crystal & symmetry & case & method & remark & E_form [eV] \\
\hline
inverse spinel nickel ferrite & Imma & V_O^{0} (next to 2 Fe and 2 Ni), 28-atom cell, from the pure elements & GGA-PBEsol & doubtful & 3.54 \\
BaSi2 & P4332 & neutral Si vacancy, 48-atom cell, Ba-rich & MS1 & doubtful: it includes the strain energy of another functional's geometry & 0.58 \\
GaAl6As6Sb & Cm & H_i^{0}, 42-atom cell, from the pure elements & GGA-PBEsol & - & 1.38 \\
TaNbN2 & P-3m1 & V_Nb^{0}, 36-atom cell, from the pure elements & LDA & doubtful: it includes the strain energy of another functional's geometry & 3.73 \\
CdZn7S7Se & Pm & V_S^{0} (site 4 of 7), 32-atom cell, from the pure elements & r²SCAN & - & 3.99 \\
KNaLi2S2 & P4mm & V_Li^{0}, 24-atom cell, from the pure elements & AM05 & doubtful: it includes the strain energy of another functional's geometry & 3.19 \\
CaY2Cu6 & P6/mmm & V_Y^{0}, 27-atom cell, from the pure elements & r²SCAN & - & 3.36 \\
Ta3WSe8 & Cm & neutral Se vacancy (site 8 of 8), 36-atom cell, from the pure elements & SevenNet-0 (machine-learned potential) & doubtful: it includes the strain energy of another functional's geometry & 2.21 \\
ZrPt6Cu & P4/mmm & Pt_Zr^{0}, 32-atom cell, from the pure elements & r²SCAN & - & 4.80 \\
Y2VAsO8 & I-4m2 & v_O^{0} (next to 1 V), 36-atom cell, from the pure elements & BEEF-vdW & doubtful: it includes the strain energy of another functional's geometry & 5.48 \\
Mn6CN2 & P-31m & N_i^{0}, 27-atom cell, from the pure elements & HSE & doubtful: it includes the strain energy of another functional's geometry & 1.80 \\
Y5AgCu2 & I4/mcm & V_Y^{0} (14-fold site), 32-atom cell, from the pure elements & r²SCAN & - & 1.11 \\